Calculations on the In_Li defect in trigonal NbLiO₃ with HSE06 (remark: further charges may be stable) yield a PL FWHM (300 K, hole capture, initial charge +1) of 0.45 eV.
Calculations on the (10-11) surface plane of hexagonal Bi₅MgLa₃ (P6₃/mcm) (outermost layer a half layer of LaBi, subsurface Bi) with r2SCAN+rVV10 yield a work function φ of 3.90 eV.
Calculations on the (100) surface plane of cubic Co₂LiGe (Fm-3m) (outermost layer LiGe, subsurface 2 Co) with r2SCAN yield a work function φ of 2.92 eV.
With HSE06, we obtain for the (102) surface of SrGa2Si2O8 (P21/c) (ending in GaO2 over Ga, from the bulk band edges) an electron affinity χ of 2.53 eV.